Q: What does rev-vdW-DF2 give for the band of the Si-O stretch of O bonded to Al and Si (mixed with the Al-O stretch of O bonded to Al and Si; one mode per cell) at the reacting site after the step O-SiMe3* + Al2Me6 → O-Al2Me5* + SiMe4 (earlier: SiMe3(NMe2) binds at O-H and loses NMe2 as HNMe2) on α-cristobalite SiO2(101) slab bearing 4.9 single silanols (≡Si-OH) per square nanometer of surface (1.6 nm² per periodic cell) (remark: not checked against measurements; the product may have lower forms)?
A: The integrated IR absorption intensity per cell, polarised along the surface normal is 350 km/mol.